Calculated properties

compound  case  method  remark  log10 of the forward rate constant in s⁻¹ (200 °C)  log10 of the forward rate constant in s⁻¹ (300 °C)  log10 of the forward rate constant in s⁻¹ (400 °C)
dissociation of adsorbed CH₃CH(CH₃)OH into adsorbed CH₃C(CH₃)OH and H on PF₃-precovered Rh(111) (3.0 PF₃ per nm²)  surface cell area 1.01 nm²  harmonic transition-state theory on r2SCAN+rVV10//rev-vdW-DF2  the same calculation in rev-vdW-DF2 missed its lab check on clean surfaces' barriers; the slab's lower magnetic state isn't used; may be too fast, as any rise to the separated fragments isn't counted  6.0  7.2  8.0
the reaction Ir(cyclo[C(CHCH3)CHCHCHCH])* → Ir* + cyclo[C(CHCH3)CHCHCHCH]* on Ir(211)  -  harmonic transition-state theory on r2SCAN+rVV10//rev-vdW-DF2  the same calculation in rev-vdW-DF2 missed its lab check on barriers; an adsorbate's ring lies on the surface, and has nearly left its metal; the saddle has no imaginary mode on a rigid slab  1.8  3.8  5.1